Simulation summary

According to hybrid DFT (HSE06), P replacing C in hexagonal Ta4GaAlC2 (space group P-6m2, hexagonal) (sublattice concentration 1/8) has a N(E) within ~0.4 eV of EF of 0.305 states/eV per atom.